trigonal AlGa2InSb4 [P3m1, trigonal], (11-20) surface, 6.6 Å film
functional: PBEsol
surface formation energy: 0.5 J/m2

monoclinic InSc5N6 [P2/m, monoclinic], V_Sc× defect (site 2 of 3), 24-atom cell
functional: PBEsol
mean outward displacement of first-shell atoms from the defect site: 0.135 Å
largest displacement magnitude among host-lattice atoms: 0.138 Å

rhombohedral Zn2Hg2Se2TeS [R3m, rhombohedral], (11-20) surface, 6.4 Å film
functional: PBE
electron affinity: 4.4 eV

monoclinic Zn3Mg2SeTe4 [Cm, monoclinic], V_Te× defect (site 4 of 4), 30-atom cell
functional: HSE06@PBE
theoretical widest band gap in the vicinity of the Fermi level: 1.074 eV
theoretical energy gap between occupied and unoccupied states: 1.074 eV

orthorhombic InY3N4 [Pmmm, orthorhombic]
functional: GW (G0W0@PBE)
theoretical VBM–CBM gap: 1.3 eV

trigonal Ga5InP3As3 [P31m, trigonal], (10-10) surface, 18.1 Å film
functional: HSE06@PBE
E_vac − E_VBM: 5.3 eV

orthorhombic AlTi2Si3 [Amm2, orthorhombic]
functional: PBEsol
near-Fermi-level density of states (DOS, window half-width ≈ 0.2 eV): 0.356 states/eV per atom

B3 ZnO, V_O× defect, 32-atom cell
functional: PBE0@PBE
theoretical widest band gap in the vicinity of the Fermi level: 3.329 eV
theoretical energy gap between occupied and unoccupied states: 3.329 eV
lab value: undoped ZnO (zinc blende, F-43m): band gap = 3.27 eV

monoclinic SnGe2CSi8 [C2, monoclinic]
functional: r2SCAN
enthalpy of formation: 0.2 eV/atom

A-type Y2O3, V_O× defect (6-fold site), 30-atom cell
functional: PBEsol
mean outward displacement of first-shell atoms from the defect site: 0.055 Å
largest displacement magnitude among host-lattice atoms: 0.055 Å

C15 MgZn2 [Fd-3m], neutral Zn vacancy, 24-atom cell
functional: PBEsol
mean outward displacement of first-shell atoms from the defect site: -0.074 Å
largest displacement magnitude among host-lattice atoms: 0.076 Å

tetragonal Al2NiRh [P4/mmm, tetragonal], (110) surface, 8.4 Å film
functional: PBE
theoretical VBM–CBM gap: 0.0 eV

monoclinic VTiSi4 [P2_1/m, monoclinic], Zn_Si defect (site 3 of 4), 12.5% Zn
functional: LDA
near-Fermi-level density of states (DOS, window half-width ≈ 0.4 eV): 0.350 states/eV per atom

orthorhombic ZrHfN [Cmmm, orthorhombic], (100) surface, 11.2 Å film
functional: AM05
remark: doubtful: it includes the strain energy of another functional's geometry
surface formation energy: 2.4 J/m2

hexagonal MoP, (11-20) surface, 11.3 Å film
functional: PBE
electron work function: 4.6 eV

tetragonal CdMgSi2As4 [I-4, tetragonal], Te_As defect, 1 in 20
functional: r2SCAN
unit cell dimension a: 5.958 Å
c-axis lattice parameter: 10.87 Å
average distance from the impurity site to the 4 nearest atoms: 2.749 Å
volume change per atom: 2.035 %